Computed values

formula & space group & system & functional & remark & result \\
\hline
Nb2LiO4 & Pnnm, no. 58 & neutral O vacancy (4-fold site), cell size N_atoms = 28 & r2SCAN & - & N(E) within ~0.4 eV of E_F 0.473 states/eV per atom \\
Mg4SrBa3 & P4/mmm, no. 123 & neutral Mg vacancy (14-fold site), cell size N_atoms = 32 & TM & - & N(E) within ~0.4 eV of E_F 1.055 states/eV per atom \\
RuO2 & P42/mnm & S substituting for O, 1 in 16 & HSE06 & doubtful: it includes the strain energy of another functional's geometry & substitution energy E_sub 2.57 eV \\
Pt2Mg3Ba2 & C2/m, no. 12 & (110) face, d_slab = 8.0 Å & MACE-MPA-0 (machine-learned potential) & - & E_surf 0.69 J m-2 \\